DFT results

Within harmonic transition-state theory on optB88-vdW//rev-vdW-DF2, *HN(CH₃)₂ → *CH₃NHCH₂ + *H over Ru(0001) (remark: the same calculation in rev-vdW-DF2 missed its lab check on barriers) is found to have a log10 of the forward rate coefficient in s⁻¹ at 200 °C of 6.0, a log10 of the forward rate coefficient in s⁻¹ at 300 °C of 7.1, a log10 of the forward rate coefficient in s⁻¹ at 400 °C of 7.9, a log10 of the reverse rate constant in s⁻¹ at 300 °C, per site at unit coverages of 4.9 and a log10 of the reaction probability per gas-surface collision at 300 °C of 0.0.

the step HF* + O* → OH* + F* on the (111) facet of Mo was studied in harmonic transition-state theory on rev-vdW-DF2 (remark: this method missed its lab check on barriers), where its log10 k_fwd (s⁻¹ per site, unit coverages) at 200 °C equals 10.2, its log10 k_fwd (s⁻¹ per site, unit coverages) at 300 °C equals 10.7 and its log10 k_fwd (s⁻¹ per site, unit coverages) at 400 °C equals 11.1.